1. AlNa₃O₈P₂ (space group C2/m): r2SCAN n-type DOS effective mass 0.49 m_0, effective density of states in the conduction band at 300 K 8.7e+18 cm⁻³, gap to the next-higher conduction band 2.95 eV, hole eff. mass 2.0 m_0, m*_DOS,h 2.7 m_0, effective valence band density of states (300 K) 1.1e+20 cm⁻³
2. mercury zinc selenide (HgZnSe₂) (space group I4̄2d): r2SCAN+rVV10 n-type DOS effective mass 0.051 m_0, effective density of states in the conduction band at 300 K 2.9e+17 cm⁻³, gap to the next-higher conduction band 2.21 eV, hole eff. mass 0.62 m_0, m*_DOS,h 0.94 m_0, effective valence band density of states (300 K) 2.3e+19 cm⁻³
3. strontium silver magnesium chloride (SrAg₂MgCl₆) (space group R3): r2SCAN+rVV10 n-type DOS effective mass 0.39 m_0, effective density of states in the conduction band at 300 K 6.2e+18 cm⁻³, gap to the next-higher conduction band 2.27 eV, hole eff. mass 3.0 m_0, m*_DOS,h 11 m_0, effective valence band density of states (300 K) 9.4e+20 cm⁻³
4. Rb3AmF8 (space group I4/mmm): r2SCAN n-type DOS effective mass 19 m_0, effective density of states in the conduction band at 300 K 2.1e+21 cm⁻³, energy separation to the next conduction band of the same spin 0.00 eV, energy separation to the opposite-spin conduction band minimum 1.39 eV, hole eff. mass 15 m_0, m*_DOS,h 9.3 m_0
5. hafnium iron palladium antimonide (Hf₂FePdSb₂) (space group I4̄2d): r2SCAN n-type DOS effective mass 1.6 m_0, effective density of states in the conduction band at 300 K 5e+19 cm⁻³, gap to the next-higher conduction band 0.00 eV, hole eff. mass 1.7 m_0, m*_DOS,h 5.2 m_0, effective valence band density of states (300 K) 2.9e+20 cm⁻³
6. La2BeGa2O7 (space group P-421m): r2SCAN n-type DOS effective mass 0.51 m_0, effective density of states in the conduction band at 300 K 9.1e+18 cm⁻³, gap to the next-higher conduction band 0.65 eV, hole eff. mass 6.1 m_0, m*_DOS,h 11 m_0, effective valence band density of states (300 K) 9e+20 cm⁻³
7. lithium chromium neptunium selenide (Li₃CrNp₂Se₆) (space group C2/m): r2SCAN n-type DOS effective mass 1.6 m_0, effective density of states in the conduction band at 300 K 5.1e+19 cm⁻³, energy separation to the next conduction band of the same spin 0.12 eV, energy separation to the opposite-spin conduction band minimum 0.91 eV, hole eff. mass 1.4 m_0, m*_DOS,h 1.1 m_0
8. InGaBr4 (space group P2/c): r2SCAN+rVV10 n-type DOS effective mass 1.1 m_0, effective density of states in the conduction band at 300 K 2.8e+19 cm⁻³, gap to the next-higher conduction band 0.07 eV, hole eff. mass 2.1 m_0, m*_DOS,h 2.1 m_0, effective valence band density of states (300 K) 7.6e+19 cm⁻³
9. O₈P₂PaV (space group P3̄m1): r2SCAN+U n-type DOS effective mass 9.9 m_0, effective density of states in the conduction band at 300 K 7.8e+20 cm⁻³, energy separation to the next conduction band of the same spin 0.23 eV, m*_DOS,h 30 m_0, effective valence band density of states (300 K) 4.2e+21 cm⁻³, splitting between the top valence band and the next same-spin band 0.11 eV
10. SmTbNBr3 (space group C2/m): r2SCAN+rVV10 n-type DOS effective mass 1.4 m_0, effective density of states in the conduction band at 300 K 4.4e+19 cm⁻³, gap to the next-higher conduction band 1.37 eV, hole eff. mass 2.5 m_0, m*_DOS,h 7.0 m_0, effective valence band density of states (300 K) 4.7e+20 cm⁻³
11. calcium plutonium nitride (Ca₃PuN₄) (space group C2/m): r2SCAN n-type DOS effective mass 5.4 m_0, effective density of states in the conduction band at 300 K 3.1e+20 cm⁻³, energy separation to the next conduction band of the same spin 0.00 eV, energy separation to the opposite-spin conduction band minimum 0.29 eV, hole eff. mass 1.5 m_0, m*_DOS,h 3.3 m_0
12. C19H11NO2 (space group Pc): r2SCAN+rVV10 n-type DOS effective mass 7.5 m_0, effective density of states in the conduction band at 300 K 5.2e+20 cm⁻³, gap to the next-higher conduction band 0.00 eV, hole eff. mass 3.2 m_0, m*_DOS,h 2.7 m_0, effective valence band density of states (300 K) 1.1e+20 cm⁻³
13. Mg₂O₆Rb₂Te (space group C2/m): r2SCAN n-type DOS effective mass 0.48 m_0, effective density of states in the conduction band at 300 K 8.3e+18 cm⁻³, gap to the next-higher conduction band 2.15 eV, hole eff. mass 5.3 m_0, m*_DOS,h 5.5 m_0, effective valence band density of states (300 K) 3.2e+20 cm⁻³
14. neodymium yttrium indium selenide (NdY₂In₃Se₆) (space group C2/m): r2SCAN+rVV10 n-type DOS effective mass 2.5 m_0, effective density of states in the conduction band at 300 K 9.8e+19 cm⁻³, gap to the next-higher conduction band 0.17 eV, hole eff. mass 0.23 m_0, m*_DOS,h 0.25 m_0, effective valence band density of states (300 K) 3.2e+18 cm⁻³
15. sodium calcium manganese chloride (NaCaMnCl₅) (space group C2/c): r2SCAN+U+rVV10 n-type DOS effective mass 0.79 m_0, effective density of states in the conduction band at 300 K 1.8e+19 cm⁻³, energy separation to the next conduction band of the same spin 0.05 eV, hole eff. mass 6.0 m_0, m*_DOS,h 6.4 m_0, effective valence band density of states (300 K) 4.1e+20 cm⁻³
16. BeGeRb₂Se₄ (space group Fddd): r2SCAN+rVV10 n-type DOS effective mass 5.3 m_0, effective density of states in the conduction band at 300 K 3.1e+20 cm⁻³, gap to the next-higher conduction band 0.00 eV, hole eff. mass 1.5 m_0, m*_DOS,h 2.1 m_0, effective valence band density of states (300 K) 7.7e+19 cm⁻³